Q: What does rev-vdW-DF2 give for the reaction CH3C(CH3)NH* → CH3C(CH3)N* + H* on Si-terminated TaSi2(10-12) (remark: not checked against measurements)?
A: The reaction energy relative to isolated adsorbed species, without coadsorbate interactions is -0.29 eV.

Task: estimate the optB88-vdW//r2SCAN+rVV10 result for the reaction RuCpEt(CO)2 → C9H9O2Ru* + H* (by C-H scission; RuCpEt(CO)2 = dicarbonyl(cyclopentadienyl)(ethyl)ruthenium) on bare ruthenium(0001) (1.01 nm² cell) (remark: not checked against measurements).
Answer: energy change of reaction from isolated reactants to adsorbed products -2.77 eV

Q: What does RPBE//rev-vdW-DF2 give for the reaction NiCp2* + H* → Ni(Cp)* + CpH* on Si-terminated NiSi2(111) (remark: this method puts whole depositions too far uphill)?
A: The reaction energy relative to isolated adsorbed species, without coadsorbate interactions is -1.62 eV.

Task: estimate the r2SCAN+rVV10 result for the reaction O-H* + MoO2Cl2 → O-MoOCl2(OH)* at a full inhibitor layer of trimethoxy(propyl)silane (bound by Si(nPr)(OMe)3 + H* → SiC5H13O2* + CH4O; 1.8 per nm²) on TiN(111) capped by 1 ML O in the next-layer N positions, with one in three O bearing H (1.62 nm² cell) (remark: not checked against measurements).
Answer: energy change of reaction from isolated reactants to adsorbed products -1.37 eV

Q: What does HSE06-D3(BJ)//r2SCAN+rVV10 give for the reaction BH2* → BH* + H* (decomposition of an adsorbed fragment; the group's H moves to a surface Ge atom that is three or more bonds from its site, and its B atom bonds to a surface Ge atom that is bonded to its site) at the two atoms of one dimer (Ge-BH2 and Ge-H) on otherwise bare Si(001)-2×1 with a single-atomic-layer Ge termination (2.36 nm² cell) (remark: not checked against measurements; the surface rearranged as it relaxed)?
A: The reaction energy, E(products) − E(reactants) is 0.58 eV and the ΔEr to the product at the lowest-energy site found is -0.23 eV.

Task: estimate the HSE06-D3(BJ)//r2SCAN+rVV10 with a ωB97M-V cluster correction result for the etch step (*O)3Si(CH3) + HF(g) + HF(g) → (*O)3SiF + CH4(g) + HF(g) (HF replacing CH3, with a second HF as the proton's relay) on a-SiO2 with 4.1 Si-CH3 groups/nm² (at the Si that starts bonded to O at 1.61, O at 1.64, O at 1.66 and C at 1.84 Å, whose 1.84 Å bond breaks, 1.45 nm² cell) (remark: not checked against measurements; may include the release of crowding strain; one patch of a glass that a learned potential made; one site of one small amorphous model).
Answer: ΣE(isolated products) − ΣE(isolated reactants) -1.61 eV, reaction energy before product desorption (relative to isolated reactants) -2.12 eV and product desorption energy (total for both gas molecules) 0.50 eV

Q: What does RPBE//rev-vdW-DF2 give for the reaction AlCpCl2* → AlCl2* + (Cp)* on Al/Co-terminated CoAl(110) (remark: this method puts whole depositions too far uphill)?
A: The reaction energy relative to isolated adsorbed species, without coadsorbate interactions is 0.17 eV.

Q: What does optB88-vdW//rev-vdW-DF2 give for the dissociation of Al(N(CH3)2)F* into Al(N(CH3)2)* and F* on Al/Ni-terminated NiAl(110) (remark: this method puts whole depositions too far uphill)?
A: The reaction energy relative to isolated adsorbed species, without coadsorbate interactions is 1.15 eV.

Task: estimate the RPBE//rev-vdW-DF2 result for c-[CCHCH(O)CHCH]* + O* → c-[CCCH(O)CHCH]* + OH* on Ir(211) (remark: not checked against measurements).
Answer: reaction energy relative to isolated adsorbed species, without coadsorbate interactions 0.30 eV

Task: estimate the RPBE//rev-vdW-DF2 result for Al(CH3CH(CH2)CH3)3* + ScBr3* → Al(CH3CH(CH2)CH3)3Br* + ScBr2* on the Al/Sc-terminated Al3Sc(111) surface (remark: this method puts whole depositions too far uphill).
Answer: reaction energy relative to isolated adsorbed species, without coadsorbate interactions 1.01 eV

Task: estimate the RPBE//rev-vdW-DF2 result for the Mo(OH)* + H* → Mo* + H2O* step on the Si-terminated (112) facet of tetragonal MoSi2 (remark: this method puts whole depositions too far uphill).
Answer: reaction energy relative to isolated adsorbed species, without coadsorbate interactions 1.61 eV

Task: estimate the optB88-vdW//rev-vdW-DF2 result for the reaction HCOOH* → CHOH* + O* on Mo(111) (remark: not checked against measurements).
Answer: reaction energy relative to isolated adsorbed species, without coadsorbate interactions -0.49 eV

Q: What does optB88-vdW//r2SCAN+rVV10 give for the reaction C2H3O2* → C2H3O* + O* at a full inhibitor layer of acetic acid (bound by AcOH → C2H3O2* + H*; 3.2 per nm²) on pristine C54-TiSi2(001) (1.57 nm² cell) (remark: r2SCAN+rVV10 missed its lab check on layers' densities and losses; the products may lie far above their lowest places; the slab has a lower form)?
A: The E_rxn, adsorbed final state is 0.07 eV.

Task: estimate the rev-vdW-DF2//r2SCAN+rVV10 result for the reaction HfCl4 → HfCl3* + Cl* at a full inhibitor layer of acetylacetone (enol) (bound by Hacac → C5H7O2* + ½ H2; 2.7 per nm²) on bare tungsten(110) (1.48 nm² cell) (remark: not checked against measurements).
Answer: energy change of reaction from isolated reactants to adsorbed products -0.04 eV

Q: What does rev-vdW-DF2 give for dissociation of adsorbed CH3CH into CH2CH* and H* on Al-terminated RuAl(100) (remark: not checked against measurements)?
A: The reaction energy relative to isolated adsorbed species, without coadsorbate interactions is 0.21 eV.

Task: estimate the r2SCAN+rVV10//rev-vdW-DF2 result for the reaction Mo(HBr)(NH2)Br2* → Mo(NH2)Br2* + HBr* on Mo/N-terminated β-Mo2N(001) (remark: this method puts whole depositions too far uphill).
Answer: reaction energy relative to isolated adsorbed species, without coadsorbate interactions -0.16 eV